Within GW (G0W0@r2SCAN), BaSrHfSnO6 [F-43m] is found to have a calculated band gap of 6.4 eV. Within r2SCAN+rVV10, C2H12Cl4N6Zn [P-1] is found to have an electrons per atom (filled shells, H 1s) of 0.5, a band centre from the valence band top (filled shells, H 1s) of -7.25 eV, an electrons per atom (filled shells, Cl 3p) of 5.7 and a band centre from the valence band top (filled shells, Cl 3p) of -1.11 eV. Ca4 Ge6 Pt7 [#229] was studied in DFT-r2SCAN, where its permittivity at 633 nm (ε1) equals 0.89 and its permittivity at 633 nm (ε2) equals 21. Within DFT-HSE06, Ag1 Cu1 F8 Ni2 [#65] is found to have a sizes of the largest moments within atomic spheres (Ni) of 1.74 μB, a sizes of the largest moments within atomic spheres (Cu) of 0.84 μB and a sizes of the largest moments within atomic spheres (Ag) of 0.62 μB. The 119Sn Mössbauer resonance in Sb3 Sn1 Y4 [#221] was studied in r2SCAN+rVV10, where its isomer shift against CaSnO3 or SnO2 (Sn) equals 2.00 mm/s and its quadrupole splitting (Sn) equals 0.00 mm/s. Mg1 Ru2 Si1 [#63] was studied in DFT-r2SCAN, where its width of hyperbolic range equals 0.31 eV and its mean interband ε2 from 800 to 2500 nm equals 30. Within r2SCAN+rVV10, ordered Sb2Se1.5S1.5 [#11] is found to have a band centre from the valence band top (filled shells, S 3p) of -2.72 eV. Within DFT-r2SCAN, Au6 Cu5 Pd1 [#65] is found to have a permittivity at 633 nm (ε1) of -9.5 and a permittivity at 633 nm (ε2) of 11. Within r2SCAN+U+rVV10, cesium hexabromotungstate(V) (CsWBr6) [#160] is found to have a calculated least direct gap of 1.26 eV and a calculated band gap with spin-orbit coupling of 0.94 eV. Within DFT-r2SCAN, Nb1 Ru1 Si2 Y2 [#115] is found to have an electrons per atom (filled shells, Si 3p) of 3.0 and a band centre from the Fermi level (filled shells, Si 3p) of -2.90 eV. BaCaAl [I4mm] was studied in DFT-r2SCAN, where its unscreened plasma energy of free electrons equals 2.21 eV, its lowest plasmon equals 9.01 eV, its plasmonic quality −ε1/ε2 at 633 nm equals 0.69, its sunlight absorbed by an opaque piece equals 40 %, its daylight through a 10 nm film equals 44 % and its mean interband ε2 from 800 to 2500 nm equals 38. Within DFT-r2SCAN, Cu6 Ga1 O8 [#225] is found to have a permittivity at 633 nm (ε1) of 3.3 and a permittivity at 633 nm (ε2) of 3.0. Within DFT-r2SCAN, Ir2 Ni1 Pt1 [#119] is found to have a permittivity at 633 nm (ε1) of -23 and a permittivity at 633 nm (ε2) of 42. Within r2SCAN+rVV10, Bi1 Cl8 Cs1 Zn2 [#148] is found to have a distance to the next valence band of 0.00 eV. Within DFT-r2SCAN, B1 Ge1 Mo2 [#194] is found to have an interband ε2 (3 eV) of 14 and an interband ε2 (5 eV) of 16. Within DFT-r2SCAN, Pr1 Re2 [#194] is found to have a resistivity times mean free path along worst axis of 18.6 ×10⁻¹⁶ Ω m².